First-principles data

Crystal & Space group & System & Method & Remark & Result & measured \\
\hline
AsCl$_6$Cs$_2$Cu & Fm$\bar{3}$m, no. 225 & - & SevenNet-0 (machine-learned potential) & - & E$_{form}$ -1.24 eV atom⁻¹ & - \\
Mo2Rh3 & P-3m1 & at 20 GPa & CHGNet 0.3.0 (machine-learned potential) & - & atomic volume 14.0 A^3/atom & - \\
CdMg$_2$O$_4$Zn & P3m1, no. 156 & at 3 gigapascals & PET-MAD-S 1.6 (machine-learned potential) & - & atomic volume 12.5 A^3/atom & - \\
BiIn$_3$O$_6$ & R3, no. 146 & (0001) biaxial strain, ε = +1% & PBEsol & - & atomic volume 13.6 A^3/atom & - \\
CdSe & Fm-3m & - & PBEsol & - & bulk modulus B$_0$ 71 GPa & bulk modulus 74 GPa (6-coordinate, high-pressure phase) \\
CdHgS2 & P3m1 & +0.75% biaxial strain in the (0001) plane & Stillinger-Weber (force field) & - & atomic volume 25.2 A^3/atom & - \\
As$_{10}$Cu$_4$Sn & R3m, no. 160 & - & LAK & doubtful: it includes the strain energy of another functional's geometry & E$_{form}$ -0.01 eV atom⁻¹ & - \\
diamond (carbon) & - & - & PBE & - & theoretical band gap 4.12 eV & band gap 5.5 eV (diamond, 298 K) \\
HgZnSTe & R3m & - & LDA & - & E$_{form}$ -0.40 eV atom⁻¹ & - \\
iron triantimonide skutterudite & - & - & PBE & - & density of electronic states g(E) within roughly 0.4 eV on either side of the Fermi level 0.736 states/eV per atom; spin polarization ratio near the Fermi energy -68.89 %; max. atomic spin moment m$_s$ 1.006 Bohr magnetons & - \\
ordered Ni$_3$Ga$_{0.5}$Al$_{0.5}$ & P4/mmm, no. 123 & at 3 gigapascals & PET-OMat-S (machine-learned potential) & - & atomic volume 11.1 A^3/atom & - \\
rhombohedral aluminum carbide & - & - & PET-MAD-S 1.6 (machine-learned potential) & - & E$_{form}$ -0.24 eV atom⁻¹ & formation enthalpy -209.2 kJ/mol (hexagonal, 298 K) \\